amorphous oxide with a metal composition of In:Ga:Zn = 3:1:2, O atom (bonded to 1 In and 3 Zn at 1.93 to 2.22 Å), pristine structure from quench run 6 by HSE06 on r2SCAN geometries (remark: such values missed their lab check; a learned potential made the glass) => quadrupole coupling C_Q of ¹⁷O -2.45 MHz